PET-MAD-S 1.6 (machine-learned potential) gives PbCd5Se5Te in No. 8 a lowest optical phonon frequency at Γ (imaginary shown as negative) of 16.42 1/cm.